Calculated properties

ferroelectric orthorhombic hafnium oxide, zirconium-vacancy pair (Zr_Hf–V_O), charge +1, spin 1/2, on the O site with 3 Hf at a mean 2.10 Å, about C1 symmetry, nucleus: O with 4 Hf at 2.09 to 2.34 Å, 4.46 Å from the atom with the most spin; HSE06 (remark: the electron may be partly the host's own); ¹⁷O principal hyperfine coupling constant (smallest in magnitude): -8.86 MHz; ¹⁷O principal hyperfine coupling constant (middle by magnitude): -8.97 MHz; largest-magnitude principal value of the ¹⁷O hyperfine tensor: -21.0 MHz; core-polarization contribution to the ¹⁷O isotropic hyperfine coupling constant: 2.71 MHz
gaseous GaH(OH)2, name: hydridodihydroxogallium; binary-encounter-Bethe (BEB) theory on G0W0 levels//ωB97X-D3(BJ) (remark: not checked against measurements); peak position of the electron-impact ionization cross section: 92 eV
hexagonal cadmium selenide [P6_3mc, hexagonal], wurtzite structure, in shear on (0001) along [1-100], other stresses relaxed; r²SCAN; d_min(Cd–Se) at peak stress (neighbor pairs of the unstrained lattice): 2.63 angstrom; length of the longest original Cd–Se bond at the stress maximum: 2.76 angstrom
cubic palladium [Fm-3m, cubic], vacancy-trapped argon, Ar next to 12 Pd; PBEsol on rescaled r2SCAN geometries (remark: not checked against measurements; run without spin, though r2SCAN would give the crystal moments; the small cell strains the interstitial, raising its energy); Eb of interstitial Ar to the vacancy (no ZPE, Eb > 0 for attraction): 5.67 eV; Ar–vacancy binding energy (relative to interstitial Ar, positive for attraction, with r2SCAN ZPE correction): 5.68 eV
H-saturated Si0.5Ge0.5(100)-(2×1) with one H per dimerized surface atom, band of the antisymmetric C-H stretch of CH3 bonded to N (the lower in wavenumber of 2 such; 5 modes per cell) at the reacting site after the step Si-H* + Hf(NEtMe)4 → Si-Hf(NEtMe)3* + HNEtMe, 1.2 nm² cell; r2SCAN+rVV10 (remark: not checked against measurements; one random arrangement of the alloy; the product may have lower forms); IR intensity per cell from the dynamic dipole normal to the surface: 31 km/mol
isolated H atom on unsupported graphene containing an SW(55-77) defect, at the transition state for passing through; HSE06-D3(BJ) on r2SCAN+rVV10 geometries (remark: bonds of the sheet break open); total spin magnetic moment: 1 Bohr magnetons
a-In-Zn-O (cation ratio In:Zn = 2:1), O atom (bonded to 4 In; 2.93 Å from the defect) at an O vacancy holding two H (charge +2; as one H on metal and a hydroxyl; the missing O was bonded to 4 In; nearest metals In at 1.9 Å, In at 2.4 Å, In at 2.5 Å, In at 2.9 Å and Zn at 3.5 Å); LAK on r2SCAN geometries (remark: such values missed their lab check; a learned potential made the glass); ¹⁷O quadrupole coupling C_Q (eQV_zz/h): 2.47 MHz
dissociation of adsorbed CH3CH2OH into CH2CH2OH* and H* on Ru(0001) bearing 1.3 2,3-dimethyl-1,3-butadiene per nm², 1.59 nm² cell, dmbd: 2,3-dimethylbutadiene; harmonic transition-state theory on r2SCAN+rVV10//rev-vdW-DF2 (remark: the same calculation in rev-vdW-DF2 missed its lab check on clean surfaces' barriers); log10(kf/s⁻¹) at 200 °C: 6.4; log10(kf/s⁻¹) at 300 °C: 7.4; log10(kf/s⁻¹) at 400 °C: 8.1; log10(k_rev/s⁻¹) at 300 °C, per site at unit coverages: 5.9
wurtzite GaN [P63mc], In on Ga's site next to interstitial H, net spin 1 μB at charge 0 and 0 μB at charge -1, in a metastable form at charge 0; HISS + one-dimensional multiphonon theory with HSE06 coupling (remark: one charge is never the lowest (negative U); the pair isn't bound at some charges; other routes probably dominate; such values missed their lab check badly, and real capture can be far faster); hole capture cross section by direct multiphonon emission at 300 K for the defect in charge state -1: 6.4e-21 cm²
outdiffusion of atomic chlorine at the silicon/titanium-terminated Ti5Si3(0001) surface, 2.1 Cl atoms/nm², from its most stable site up to 2.15 Å deep to that on the surface; BEEF-vdW on rescaled rev-vdW-DF2 geometries (remark: not checked against measurements; run without spin, though it may be magnetic); overall barrier height excluding zero-point energy: 1.66 eV
monoclinic IGZO [P2/m, monoclinic], nitrogen-zinc pair (N_O–Zn_Ga), with its cations ordered, on the O site with 2 Ga + 2 Zn neighbours at a mean 2.03 Å, net spin 1 μB at charge -1 and 0 μB at charge -2; DD-r2SCAN (remark: the pair isn't bound at some charges); (-2/-1) defect level above the top of the valence band: 3.38 eV; (-2/-1) defect level below the bottom of the conduction band: 0.70 eV
Ge(110) surface with all other sites capped by H, band of the bend of GeH bonded to three Ge (4 modes per cell) at the reacting site after the step B2H6(g) → BH3* + BH3(g) (at two bonded surface atoms (bare Ge and bare Ge)), 1.4 nm² cell; r2SCAN+rVV10 (remark: the product may have lower forms); intensity-weighted mean harmonic frequency: 578 cm-1; ν̃_harm with H replaced by ²H: 414 cm-1
WF6 adsorbed on hydroxylated monoclinic ZrO2(-111), with 2.3 terminal OH, 2.3 bridging OH and 2.3 H2O per nm², coverage 0.75 per nm², intact; rev-vdW-DF2//r2SCAN+rVV10 (remark: not checked against measurements; partly dissociated, with a bond stretched by over 18%; a bond of the surface opens); binding energy to the surface (negative if bound): -2.06 eV
amorphous indium gallium zinc oxide with an atomic ratio of In:Ga:Zn = 1:2:1, Ga atom (bonded to 4 O; 3.62 Å from the defect) at an O vacancy holding two H (charge 0; as two H on metals; the missing O was bonded to 1 In, 1 Ga and 1 Zn; nearest metals Zn at 1.8 Å, Ga at 2.1 Å, In at 2.6 Å, Ga at 3.1 Å and Ga at 3.2 Å); r²SCAN (remark: such values missed their lab check; a learned potential made the glass); ⁷¹Ga C_Q: 15.3 MHz; EFG asymmetry parameter η: 0.30
nitrogen substituting for oxygen near the interface of amorphous SiO2 on amorphous InGaZnO4, 6.5 Å into the amorphous InGaZnO4 from interface 1, at a site bonded to 1 Ga + 1 In + 1 Zn; HSE06 (remark: one site in one model; a metastable level; the glass itself may hold the carrier; includes a wider rearrangement of the stack; its depth differs with its charge; this method missed its lab check); (+2/+1) charge transition level above the VBM of amorphous InGaZnO4: 2.46 eV; (+2/+1) charge transition level below the CBM of amorphous InGaZnO4: 0.16 eV; (+2/+1) charge transition level above the VBM of amorphous SiO2: 2.82 eV; (+2/+1) charge transition level below the CBM of amorphous SiO2: 4.66 eV; (+1/0) charge transition level above the VBM of amorphous InGaZnO4: 2.07 eV; (+1/0) charge transition level below the CBM of amorphous InGaZnO4: 0.55 eV
amorphous indium gallium zinc oxide with an atomic ratio of In:Ga:Zn = 1:3:6, O atom (bonded to 1 Ga and 2 Zn; 2.55 Å from the defect) at an O vacancy holding two H (charge +2; as one H on metal and a hydroxyl; the missing O was bonded to 2 Ga and 1 Zn; nearest metals Ga at 1.8 Å, Ga at 1.9 Å, Zn at 2.6 Å, Zn at 3.2 Å and Ga at 3.4 Å); r²SCAN (remark: such values missed their lab check; a learned potential made the glass); ¹⁷O quadrupole coupling C_Q (eQV_zz/h): 4.20 MHz; EFG asymmetry parameter η: 0.71
bond-breaking step Mo(CO)5* → Mo(CO)4* + CO* on the Mo/Si-terminated (110) slab of tetragonal MoSi2; harmonic transition-state theory on rev-vdW-DF2 (remark: this method missed its lab check on barriers; a pose with a barely broken bond is lower; the barrier may be far too high, as the path may not begin at the reactant's lowest pose; no saddle, as the path falls straight to the products); log10(kf/s⁻¹) at 200 °C: 10.5; log10(kf/s⁻¹) at 300 °C: 11.1; log10(kf/s⁻¹) at 400 °C: 11.6
the reaction Co(acac)3* → Co(CH3C(O)CC(CH3)O)(acac)2* + H* on Co/Si-terminated CoSi2(110), acac: acetylacetonate; r2SCAN+rVV10//rev-vdW-DF2 (remark: this method puts whole depositions too far uphill); reaction energy E_rxn, non-interacting separate adsorbates: -1.36 eV
amorphous SiO2 with 2.1 OSiMe3 and 2.1 OH groups per nm², recoil ejection of H from the surface, kick along the outward normal to the H atom, which has 1 H-O bond to the surface and lies 3.80 Å below the highest atom, 1.45 nm² cell at 0 K; r2SCAN molecular dynamics (remark: not checked against measurements; a learned potential made the glass); estimated residual outward kinetic energy of H after escape, for a recoil energy of 8.55 eV: 1.15 eV; estimated residual outward kinetic energy of H after escape, for a recoil energy of 9.041 eV: 2.19 eV; estimated residual outward kinetic energy of H after escape, for a recoil energy of 10.11 eV: 3.68 eV
Ir(hfac)(CO)2* → Ir(CF3C(O)CC(CF3)O)(CO)2* + H* on Ir(111) with 5.6 NH nm⁻² preadsorbed, 1.61 nm² cell, hfac: hexafluoroacetylacetonate; harmonic transition-state theory on rev-vdW-DF2 (remark: this method missed its lab check on clean surfaces' barriers; the layer rearranges into a lower form than its reference; the layer has a lower arrangement that the search missed; the barrier may be too high, as the path starts above the reactants' lowest state; counts from the reactant's rearranged layer; the top may be too high, as its layer is in a higher form than the reactant's; the search may have missed a lower arrangement of the layer; may be too fast, as any rise to the separated fragments isn't counted); log10(kf/s⁻¹) at 200 °C: -6.4; log10(kf/s⁻¹) at 300 °C: -3.0; log10(kf/s⁻¹) at 400 °C: -0.7
pristine (111) facet of Al, ordered monolayer of the carboxylic acid C5H10O2 (R-COOH → RCOO* + ½ H2, R = butyl), 3.63 molecules per nm², 1 per cell; rev-vdW-DF2; gauche defect count of the molecular tails: 0 per cell; mean number of surface anchoring bonds: 2 per molecule; mean O_ads–Al_surf bond length: 1.93 angstrom
interstitial H in amorphous In2O3 (in cells of 150 atoms); HISS + transition-state theory with r2SCAN prefactors (remark: a learned potential made the glass; the activation energy is too high, to judge by measurements on In-Ga-Zn oxides); standard deviation over samples of the activation energy of the defect's diffusivity at charge +1, 100 to 400 °C: 0.14 eV
triclinic Ge4Se3S [P-1, triclinic], interstitial silver atom, an ordered alloy, in the growth that favours it most, with chemical potentials relative to the elements of 0 eV for Ag; r2SCAN+rVV10 with HSE06 band edges (remark: a lower state may be missing; the defect may not keep this charge in a larger cell; not checked against measurements); formation energy E_f of the defect with charge +3 for a Fermi level at the top of the valence band: 0.99 eV; formation energy E_f of the defect with charge +2 for a Fermi level at the top of the valence band: 0.65 eV
bare rutile GeO2(110), ordered monolayer of the amine C8H19N (R-NH2 → RNH2*, R = octyl), 4.2 molecules per nm², 3 per cell; BEEF-vdW on rev-vdW-DF2 geometries (remark: this kind of calculation missed its lab check; sensitive to the slab's thickness; such changes were mostly too negative; not every molecule is bonded to the surface); vacuum level shift ΔE_vac on coating, excluding band bending: -2.81 eV